PBEsol run on Cs2SiS3 (C2/m), -2.25% [010] uniaxial strain, lateral dimensions fixed (remark: without LO-TO splitting) finished: highest Γ-point phonon frequency = 575 cm^-1
PBEsol run on VCu2 (P6/mmm) finished: E_form = 0.06 eV atom⁻¹
HSE06 run on Ca2Cu2PAs (P-6m2), uniaxial [1-100] strain of -0.8% (remark: doubtful) finished: calculated band gap = 0.54 eV
HSE12 run on Zr3SiO (Cmcm) finished: mean atomic volume = 16.3 Å³/atom
r²SCAN run on CaScAu2Pb2 (P-3m1) finished: lowest ω_opt(Γ) (< 0 if imaginary) = 41.54 cm^-1
HSE06 run on SrMgGa3 (I-4m2), cell parameters taken from SrMgAl3 finished: lowest ω_opt(Γ) (< 0 if imaginary) = 85.78 cm^-1
PBEsol run on ZrAuZn4 (P6/mmm) finished: lowest ω_opt(Γ) (< 0 if imaginary) = 67.66 cm^-1
LDA run on Na2SrPbBr6 (R3) finished: hole effective mass mh* harmonically averaged over directions = 1.863 m₀